First-principles data

Q: What does r²SCAN ΔSCF give for a Ta atom (bonded to 1 O at 1.85 Å and 5 N at 2.06 to 2.31 Å; in the electrode's outer plane) in a stack of amorphous Al2O3 between TaN(001) electrodes with 4.8 more O per nm² (remark: atoms' shifts narrowly missed their lab check; one small model of the interface; the stack has a lower, rebuilt form)?
A: The Ta 4f chemical shift with respect to TaF$_5$ vapour (solid's binding energy from the Fermi level, vapour's from the vacuum level) is -10.95 eV and the Ta 4f CLS vs. mean BE inside the electrode is 0.79 eV.

Q: What does LC-ωPBE-D3(BJ)/SMD//B3LYP-D4 with no outer waters give for the aqueous conversion of [Ti(C3H2O4)(OH)3(H2O)]⁻ (distorted octahedral, singlet, ligand bound by 2 carboxyl O) to [Ti(C3H2O4)(OH)3]⁻ (trigonal bipyramidal, singlet, ligand bound by 2 carboxyl O) (balanced by liquid water; ligand, in any protonation state: malonate) (remark: not checked against measurements)?
A: The ΔG°(25 °C) is -1.6 kJ mol⁻¹.

Q: What does rev-vdW-DF2 give for O adatom on the Mo(110) surface with an initial (CH$_3$)$_3$CN areal density of 1.7 nm⁻² (1.75 nm² cell)?
A: The shortest adsorbate-to-substrate O–Mo bond distance is 2.05 Å.

Q: What does r²SCAN+rVV10 give for the removal of one surface atom as GaCl3(g) on hydroxylated β-Ga$_2$O$_3$(010) (5.8 terminal and 5.8 bridging OH/nm²) after adsorption of 2.9 HCl/nm² (1.37 nm² cell) (remark: not checked against measurements; an upper bound)?
A: The ΔE$_{rem}$ (minimum over sites found, any ligands supplied by the surface) is 3.99 eV.